Calculated properties

- zinc-blende InP (space group F-43m), As on P's site, neutral, 1e20 defects/cm³: PBEsol (partly with r2SCAN force constants) + T-matrix and Boltzmann transport (remark: the same calculation in r2SCAN missed its lab check) mean phonon-defect scattering rate at 0.5 THz (mass perturbation only) 0.0090 ns⁻¹, mean phonon-defect scattering rate at 1 THz (mass perturbation only) 0.22 ns⁻¹, mean phonon-defect scattering rate at 1.5 THz (mass perturbation only) 3.4 ns⁻¹, mean phonon-defect scattering rate at 2 THz (mass perturbation only) 4.8 ns⁻¹, mean phonon-defect scattering rate at 3 THz (mass perturbation only) 0.61 ns⁻¹
- PtO2 adsorbed on Pt(111): rev-vdW-DF2 ΔZPVE on adsorption 0.04 eV, net charge of the adsorbed species by Bader analysis -0.66 e, work function change upon adsorption at one adsorbate per 1.29 nm² 0.00 eV, highest harmonic vibrational frequency of the adsorbate 622 1/cm
- bare W(110), dichlorobis(cyclopentadienyl)hafnium adsorbed on a full inhibitor layer of aniline (bound by aniline → C6H6N* + ½ H2; 2.0 per nm²), 1.48 nm² cell: r2SCAN+rVV10 (remark: not checked against measurements) molecular ΔE_ads (negative for binding) -1.04 eV
- RuH2 adsorbed on Ru/Si-terminated CsCl-type RuSi(110): r2SCAN+rVV10//rev-vdW-DF2 (remark: the same calculation in rev-vdW-DF2 missed its lab check) formation energy relative to Ru(s) and H2(g) 0.59 eV